Simulation summary

## PdPtGe2 in Pmc21, No. 26, 1 + 1 superlattice
MACE-MPA-0 (machine-learned potential) results
mean atomic volume: 17 Å³/atom